Computed values

## K2NiF4-type Sr₂FeO₄, transition: Curie
PBE+U linear response results
Curie-Weiss temperature from linear response: 731 K
magnon bandwidth from linear-response theory: 231 meV

## AgMnTeO₆ (space group C2)
DFT (PBE) results
magnetic moment: 0.23 μB per atom

## MnPtF₆ (space group R-3)
r2SCAN meta-GGA results
maximum local magnetic moment: 4.07 Bohr magnetons
magnetic polarization J: 0.00 T
magnetic energy difference ΔE = E_other − E_FM (lowest-energy other order): -13.6 meV per magnetic atom

## USi (space group Imma)
r2SCAN meta-GGA results
volume: 18.3 Å3/atom

## CsCaCl₃ (cesium calcium chloride) (space group R-3m)
r2SCAN+rVV10 results
formation energy from the elements: -2.65 eV/atom

## MgSe (magnesium selenide) (space group P4₂/mnm)
HSE06 hybrid DFT results
computed direct gap E_g^dir: 3.64 eV
experimental value: MgSe (zincblende, F-43m): band gap = 4.0 eV

## NbNS₄ (space group P-1)
r2SCAN+rVV10 results
volume: 22.3 Å3/atom

## Zn₂I₃Br (space group C2)
r2SCAN+rVV10 results
bulk modulus B_0: 14 GPa